Compound	Space group	Case	Method	Remark	Result
S at the Σ9 (221)[1-10] symmetric tilt grain boundary in fcc Rh	-	interstitial solute, 1.15×10¹⁴ atoms/cm²	LAK + Landauer transport	the same calculation in r2SCAN missed its lab check on pure metals' clean boundaries; may not be converged	specific resistance added to the clean boundary's 0.035 fΩ m²; specific resistance 0.432 fΩ m²; mean electron reflection probability 49.6 %; Landauer conductance per area 1.147 ×10¹⁵ S/m²
Cu	Fm-3m	Re_Cu at the 1/2⟨110⟩ edge dislocation, b = 1/2⟨110⟩, line direction ⟨112⟩, slip plane (111), defect spacing of 8.7 Å along the line	DFT-PBEsol	-	distance from Re to its nearest atom (in the bulk) 2.55 Å; Löwdin charge of Re (in the bulk) -0.59 e
polar orthorhombic ZrO2 (space group Pca2_1) with 6.25% of the cations replaced by Sc and 6.25% by Nb	-	mechanically free, single Zr28Sc2Nb2O64 SQS, monodomain, long axis as 1, polarization as 3, sign of P taken from the fluorite reference	DFT (LDA)	not checked against measurements	piezoelectric constant d33 -3.3 pm/V; piezoelectric constant d31 -1.2 pm/V; piezoelectric constant d32 -2.8 pm/V; piezoelectric constant d15 -2.4 pm/V; piezoelectric constant d24 9.3 pm/V; piezoelectric constant d33,f of a clamped film (along c) -4.73 pm/V
Si–O bond cleavage in Si(OH)3-OPO(OH)2 (phosphosilicate glass model cluster) via acidic hydrolysis with aqueous H3O⁺	-	explicit solvation by 3 further H2O, 1 mol dm⁻³ etchant, by an associative mechanism	ωB97M-V/C-PCM//B3LYP-D4	this method missed its lab check; probably too high, as the hydronium must stay beside the bond	Gibbs energy barrier at 25 °C (largest rise from the reactants or any minimum reached first) 62.6 kJ/mol; log10 of the Eyring rate per bond in s⁻¹ (25 °C, 1 mol/L of etchant) 1.8
amorphous In-Ga-Zn oxide (In:Ga:Zn = 1:2:1)	-	Zn atom (bonded to 5 O; to 4 O without the defect; 3.38 Å from the defect) at interstitial H (charge -1; as H on metal; nearest metals Ga at 1.7 Å, In at 2.1 Å, In at 2.4 Å, Zn at 2.8 Å and In at 3.0 Å)	DFT-r2SCAN	such values missed their lab check; a learned potential made the glass; usually not the lowest form at this charge; includes a lasting rearrangement of the glass; the sign means little, as η is near 1	quadrupole coupling C_Q of ⁶⁷Zn 24.1 MHz; field-gradient asymmetry η 0.92
amorphous In-Ga-Zn oxide (In:Ga:Zn = 1:3:2)	-	Zn atom (bonded to 4 O; 2.45 Å from the defect) at interstitial H (charge +1; as a hydroxyl; nearest metals Zn at 2.4 Å, Zn at 2.5 Å, In at 2.6 Å, Ga at 2.6 Å and In at 2.7 Å)	HSE06 on r2SCAN geometries	such values missed their lab check; a learned potential made the glass	quadrupole coupling C_Q of ⁶⁷Zn 28.7 MHz
CuAl	C2/m	0.2 at.% excess Cu, monoclinic angle β = 125°	RPBE + transition-state theory with r2SCAN vibrations	the same calculation in r2SCAN missed its lab check on diffusion in compounds; leaves out a mechanism that could be faster; a lower path may exist	Arrhenius activation energy at 300 °C of the net-transport (not tracer) diffusivity of Al (along c) 1.49 eV; log10 of the net-transport (not tracer) diffusivity of Al in cm²/s at 100 °C (along c) -21.9; log10 of the net-transport (not tracer) diffusivity of Al in cm²/s at 300 °C (along c) -15.0; log10 of the net-transport (not tracer) diffusivity of Al in cm²/s at 400 °C (along c) -13.0
cubic SrTiO3	Pm-3m	P on Ti's site	DD-RSH-CAM	this method missed its lab check	transition level above valence band (+1/-1) 4.12 eV; transition level below conduction band (+1/-1) 0.15 eV